{"compound": "TeP₂O₆ClF", "space_group": "P3, trigonal", "method": "HSE06+D3", "calculated band gap [eV]": 5.07}
{"compound": "(0 0 1)-oriented YFe₄Sn₆ surface", "space_group": "I4̄2m, tetragonal", "system": "4.7 Å thick", "method": "BEEF-vdW", "calculated band gap [eV]": 0.00}
{"compound": "In₄SbAs₃Sn₄S₄", "space_group": "R3m, rhombohedral", "method": "HSE", "calculated band gap [eV]": 0.00}
{"compound": "(1 0 0)-oriented BeCN₂ surface", "space_group": "I4̄m2, tetragonal", "system": "5.9 Å thick", "method": "r²SCAN", "calculated band gap [eV]": 4.59}
{"compound": "LaSb", "system": "(110)-cut slab, thickness ≈ 15 Å, Lu substituted for the outermost La", "method": "GGA-PBEsol", "calculated band gap [eV]": 0.00}
{"compound": "Zr₃RhGa₅", "space_group": "P6̄2m, hexagonal", "method": "r²SCAN+SOC", "calculated band gap [eV]": 0.00}
{"compound": "InGeTe₃", "space_group": "P3̄1m, trigonal", "method": "HSE06+D3(BJ)", "calculated band gap [eV]": 1.08}
{"compound": "Zr₂VC", "space_group": "P6₃/mmc, hexagonal", "method": "HSE", "calculated band gap [eV]": 0.00}